{"compound": "LaCeCu2Sn2", "space_group": "P-3m1", "system": "-1.5% biaxial strain in the (11-20) plane", "method": "MACE-MPA-0 (machine-learned potential)", "energy relative to the unstrained cell [meV/atom]": 3.992, "mean in-plane stress, positive in tension [GPa]": -1.803}
{"compound": "monoclinic SnSiGe2", "space_group": "Pm", "system": "ε_biax = +1.5% in the (100) plane", "method": "GFN1-xTB (tight binding)", "energy relative to the unstrained cell [meV/atom]": 3.985, "mean in-plane stress, positive in tension [GPa]": 1.620}
{"compound": "monoclinic Lu4Ag2LiCuS8", "space_group": "Cm", "system": "ε_biax = -2.25% in the (001) plane", "method": "GGA-PBEsol", "remark": "doubtful", "energy relative to the unstrained cell [meV/atom]": 8.691}
{"compound": "tetragonal KLaHf2O6", "space_group": "I-42m", "system": "under uniaxial strain of +3% in the [001] direction", "method": "MACE-MPA-0+D3(BJ) (machine-learned potential)", "energy relative to the unstrained cell [meV/atom]": 9.053, "uniaxial stress, positive in tension [GPa]": 6.871}
{"compound": "orthorhombic FeGeSi", "space_group": "Ima2", "system": "+1.8% [001]/[100] shear strain", "method": "PET-OMat-S (machine-learned potential)", "energy relative to the unstrained cell [meV/atom]": 0.833, "shear stress [GPa]": 1.062}
{"compound": "orthorhombic Mg2ZnO3", "space_group": "Immm", "system": "ε_biax = +2% in the (010) plane, all other strains zero", "method": "revPBE", "energy relative to the unstrained cell [meV/atom]": 8.026, "mean in-plane stress, positive in tension [GPa]": 6.062}
{"compound": "trigonal AuCu5I6", "space_group": "P3m1", "system": "ε_biax = +2% in the (11-20) plane, all other strains zero", "method": "GFN1-xTB (tight binding)", "energy relative to the unstrained cell [meV/atom]": 8.525, "mean in-plane stress, positive in tension [GPa]": 2.133}
{"compound": "trigonal Ge5Si3", "space_group": "P3m1", "system": "under uniaxial strain of -2.4% in the [11-20] direction", "method": "GGA-PBEsol", "energy relative to the unstrained cell [meV/atom]": 5.646, "uniaxial stress, positive in tension [GPa]": -3.371}